Calculated properties

## beta-B2O3 in Cmc21, O vacancy
r²SCAN, against HSE06's band edges results
E_C − E_D: 6.97 eV

## fluorite CaF2, V_F center
r²SCAN, against HSE06's band edges results
E_C − E_D: 2.01 eV
acceptor level above the VBM: 8.55 eV
depth of the defect's deepest level from the nearer band edge: 2.01 eV